Calculated properties

Task: estimate the DFT (PBEsol) result for In7Mg2(0001) (space group P-31m, No. 162) (film thickness 7.3 Å) (remark: doubtful: the k-mesh, or the interpolation on it, may be too coarse).
Answer: density of states within about 0.2 eV of the Fermi energy 0.513 states/eV per atom

Q: What does DFT (PBEsol) give for Au2Ca4Sr(001) (space group P21/m, No. 11) (film thickness 8.1 Å)?
A: The electron work function is 2.60 eV.

Q: What does EV93 give for F3InLi (space group P-1, No. 2)?
A: The me* is 0.90 m_0.

Task: estimate the r2SCAN meta-GGA result for a neutral cadmium vacancy defect (site 3 of 5) in Cd5STe5Zn (space group Pmm2, No. 25) (24 atoms per supercell, pure elements as reference).
Answer: formation energy E_f 2.75 eV